First-principles data

amorphous InGaZnO4 (cooled at 270 K/ps), In atom (bonded to 5 O; to 6 O without the defect; 2.22 Å from the defect) at an O vacancy (charge +2; the missing O was bonded to 1 In, 1 Ga and 2 Zn; nearest metals In at 2.2 Å, Ga at 2.4 Å, Zn at 2.4 Å, Zn at 2.5 Å and In at 3.6 Å) / r²SCAN (remark: not checked against measurements; a learned potential made the glass; without the cell's charged background, about 0.2 eV higher per unit of positive charge; with the core hole its sign may differ) / initial-state ΔBE(In 1s) vs. the In mean in the defect-free film: 0.08 eV / initial-state contribution to the In 1s binding energy shift, referenced to the same atom with no defect present: 0.21 eV
AlI3* on Al/Co-terminated CoAl(110) / detailed balance with unit sticking on optB88-vdW//rev-vdW-DF2 (remark: the same calculation in rev-vdW-DF2 missed its lab check on binding energies; an adsorbate has partly split) / log10 k_des (s⁻¹) at 200 °C: -17.4 / log10 k_des (s⁻¹) at 300 °C: -11.4 / log10 k_des (s⁻¹) at 400 °C: -7.2
hydroxylated m-ZrO2(-111), bridging OH coverage 4.5 nm⁻², MoO2Cl2 adsorbed on a full inhibitor layer of ethanol (bound by EtOH + OH* → C2H5O* + H2O; 4.5 per nm²), less one molecule per cell,, surface cell area 1.33 nm² / ωB97M-V//r2SCAN+rVV10 (remark: not checked against measurements; includes a rearrangement of the surface) / adsorption energy for molecular (undissociated) adsorption, negative if favourable: -2.36 eV
α-cristobalite SiO2(101) slab with 4.9 Si-H terminations per nm² of surface, butanethiol adsorbed, surface cell area 1.63 nm² / HSE06-D3(BJ)//r2SCAN+rVV10 (remark: not checked against measurements) / adsorption energy for molecular (undissociated) adsorption, negative if favourable: -0.50 eV
β-Si3N4(0001) with surface group densities of 6.0 nm⁻² (OH) and 6.0 nm⁻² (NH), reaction O-H* + Ru(EtCp)2 → O-Ru(EtCp)* + EtCpH (Ru(EtCp)2 = bis(ethylcyclopentadienyl)ruthenium) at a full inhibitor layer of bis(dimethylamino)dimethylsilane (bound by SiMe2(NMe2)2 + H* → SiC4H12N* + C2H7N; 2.0 per nm²), less one molecule per cell,, surface cell area 1.50 nm² / ωB97M-V//r2SCAN+rVV10 (remark: not checked against measurements; from a constrained structure, not a true saddle; the slab has a lower form) / apparent barrier (transition state vs. separated reactants): 0.48 eV / transition-state energy relative to the adsorbed state: 1.74 eV / ETS(inhibited) − ETS(uninhibited), each at its best site: -0.61 eV
the gas-phase dissociative ionization e⁻ + In(OEt)3 → In(OEt)2 + OEt⁺ (rearranged) + 2 e⁻ / B2GP-PLYP-D3(BJ)//ωB97X-D3(BJ) (remark: not checked against measurements) / thermochemical onset at 0 K: 9.25 eV
the aqueous equilibrium [Ni(C3H3O4)(H2O)4]⁺ ⇌ [Ni(C3H2O4)(H2O)4] + H⁺, ligand, in any protonation state: malonate / r2SCAN-D4/SMD//B3LYP-D4 with no outer waters and a literature proton hydration energy (remark: the same calculation in ωB97M-V/SMD missed its lab check; the method's mean absolute error on like measurements is 4.0 log units) / pK_a at 25 °C: 1.0
amorphous Ga-Zn oxide (Ga:Zn = 2:1), Ga atom (bonded to 4 O; 2.40 Å from the defect) at an O vacancy holding one H (charge +1; as H on metal; the missing O was bonded to 3 Ga; nearest metals Ga at 1.9 Å, Ga at 2.4 Å, Ga at 2.6 Å, Ga at 3.0 Å and Zn at 3.3 Å) / r²SCAN (remark: such values missed their lab check; a learned potential made the glass; includes a lasting rearrangement of the glass; the sign means little, as η is near 1) / quadrupole interaction constant C_Q of the ⁷¹Ga nucleus: 14.4 MHz / quadrupolar asymmetry: 0.90
W(110) (clean surface), reaction Mo(NtBu)2(NMe2)2 → Mo(NtBu)(NMe2)2* + NtBu* (Mo(NtBu)2(NMe2)2 = bis(tert-butylimido)bis(dimethylamido)molybdenum) at a full inhibitor layer of butanal (bound by butanal → C4H7O* + ½ H2; 4.0 per nm²), less one molecule per cell,, surface cell area 1.48 nm² / r2SCAN+rVV10 (remark: not checked against measurements; an unconfirmed saddle; its electronic state is in doubt) / apparent barrier (transition state vs. separated reactants): 1.11 eV / transition-state energy relative to the adsorbed state: 2.20 eV / ETS(inhibited) − ETS(uninhibited), each at its best site: 6.29 eV
titanium-doped β-Ga2O3 (C2/m) at a doping level of 9.5×10²⁰ cm⁻³ (2.5% of the gallium sites), ordered array of neutral impurities, 6 nearest-neighbor O, pure host's r2SCAN lattice, spin-orbit coupling neglected / r²SCAN (remark: the same calculation in HSE06 missed its lab check; dopant states pin the Fermi level, so the carrier count is an estimate) / m_opt,a of the pristine host under rigid-band electron doping to the same carrier concentration: 0.312 m₀ / b-axis optical effective mass of the pure host with the Fermi level rigidly shifted to give the same electron density: 0.312 m₀ / rigid-band electron optical mass normal to the (001) plane of the dopant-free host at the same carrier concentration: 0.300 m₀
the reaction Al(CH3CH(CH2)CH3)F2* → AlF2* + CH3CH(CH2)CH3* on Al-terminated Al3Ta(110) / optB88-vdW//rev-vdW-DF2 (remark: the same calculation in rev-vdW-DF2 missed its lab check; an earlier saddle may be higher) / intrinsic activation energy of the surface step, from the adsorbed reactant: 1.01 eV / ETS − E(gas-phase reactant): -1.30 eV
bare Ru(0001), methoxo(methyl)bis(methylcyclopentadienyl)hafnium adsorbed on a full inhibitor layer of 3-hexyne (bound by hexyne → C6H9* + ½ H2; 3.2 per nm²), 1.57 nm² cell / transition-state theory on rev-vdW-DF2//r2SCAN+rVV10 (remark: not checked against measurements; with estimated vibrations) / log10 of the molecular desorption rate constant in s⁻¹ at 150 °C: 12.4
gas-phase DEA reaction AsOCl2 + e⁻ → AsCl2 + O⁻ / B2GP-PLYP-D3(BJ)//ωB97X-D3(BJ) (remark: not checked against measurements) / thermochemical onset at 0 K: 1.75 eV
OH adsorbed on Ir(111) precovered with 13.6 F per nm², 1.03 nm² cell / RPBE//rev-vdW-DF2 (remark: the same calculation in rev-vdW-DF2 missed its lab check on clean surfaces) / ΔEf [H2O(g)/H2(g) reference]: 0.48 eV / ΔE_ads relative to the clean surface (positive = weaker adsorption): -0.19 eV
BeTe (space group F-43m), shifted antiphase boundary on (110), after sliding sideways from the ideal structure / r²SCAN / dilatation normal to the fault plane: 0.306 Å
perovskite polymorph of PbTiO3, (001) film coherently strained by -2% in plane, P4mm, pseudocubic frame with a ≤ b, monodomain at 0 K and fixed strain / r2SCAN+rVV10 with PBEsol's Born charges and ε∞ (remark: this method missed its lab check; the cell is polar, so this may be a frozen ferroelectric's response; r2SCAN+rVV10 missed a lab check of how strain shifts anatase's soft mode) / electric-field-induced polarisation at 1 MV/cm along the softer of the two film-normal directions: 2.29 μC cm⁻² / out-of-plane energy storage density at 1 MV/cm (softer polarity): 1.18 J/cm³